Compound, System, Functional, Remark, Result, experimental value
Cmcm ScGe2(010) on F-43m AlSb(100), -, r²SCAN+rVV10 with HSE06 band edges, this method failed a lab check: a barrier's change between two metals on one substrate, electron barrier height 1.01 eV; hole barrier height 0.55 eV, -
Ge/Hg0.125Zn0.875S0.0625Se0.9375 on GaAs(110), -, HSE06+SOC, -, Ev(first layer) - Ev(second layer) 1.291 eV; calculated bandgap of the first layer 0.711 eV; calculated bandgap of the second layer 1.884 eV, -
Pt3Sn(111) coating on disilicon dinitride oxide (010), -, r²SCAN+rVV10, -, interfacial distance 2.02 Å, -
Gd3BiO3(100) covered by yttrium scandate (001), -, r²SCAN+rVV10 with HSE06 band edges, 4f levels left out, Ev(film) - Ev(substrate) -4.32 eV; Ec(film) - Ec(substrate) 1.36 eV, -
ZrIr3/beryllium telluride (001) Schottky junction, -, r²SCAN, -, interface energy E_int 1.00 J m-2, -
Ti3Cu4/diamond(001) Schottky junction, -, r²SCAN with HSE06 band edges, this method failed its lab check, electron barrier height 3.93 eV; hole barrier height 1.36 eV, -
ErAuSn(100) on top of tellurium dioxide (101), -, r²SCAN+rVV10, -, separation work 1.77 J m-2; smallest cross-interface atomic separation 2.03 Å; interface dipole potential step ΔV -1.04 eV, -
tellurium dioxide (110) covered by ceria(111), -, r²SCAN+rVV10 with HSE06 band edges, -, Ev(film) - Ev(substrate) -0.96 eV; Ec(film) - Ec(substrate) -1.61 eV, -
tungsten(110) coating on β-gallia-structured alumina(100), -, r²SCAN+rVV10 with HSE06 band edges, -, electron barrier height 2.36 eV, "W on Al2O3: Schottky barrier for electrons 3.9 eV (film, STM hot-electron injection)"
"crystalline Cu3Pd on top of a-Al2O3, with 4.5 O/nm² at the interface", -, r²SCAN, a learned potential made the glass, "Φm,vac (separated metal slab) 5.961 eV; unrelaxed work of separation 2.174 J m-2", -
Pt(001) on CaO(110) (rock salt structure), -, r²SCAN+rVV10 with HSE06 band edges, -, electron barrier height 2.68 eV, -
Hf2Au on InGaP2(110), -, r²SCAN, -, interface energy E_int -0.09 J m-2, -
LaIr2/zinc oxide (10-10) Schottky junction, -, r²SCAN, -, interface energy E_int -1.09 J m-2, -
barium fluoride (111) on top of monolayer molybdenum diselenide, -, r²SCAN+rVV10, an idealized interface; this method failed its lab check, clamped-ion inverse interface capacitance 8.7 m²/F; additional equivalent oxide thickness (EOT) with clamped ions 3.0 Å, -
Ti6O(10-10) contact on rhodium trifluoride (01-12), -, r²SCAN+rVV10 with HSE06 band edges, this method failed a lab check: a barrier's change between two metals on one substrate, electron barrier height 0.51 eV; hole barrier height 2.69 eV, -
interstitial lithium at the interface of silicon grown on (001)-oriented Si0.75Ge0.25, 1.66×10¹⁴ per cm², r²SCAN, the alloy is an ordered stand-in, ΔE_seg (Si0.75Ge0.25 bulk → interface) 0.00 eV; solute segregation energy ΔE_seg referenced to a bulk-like site in Si -0.05 eV; energy to move the impurity from the Si0.75Ge0.25 interior to the silicon interior 0.06 eV, -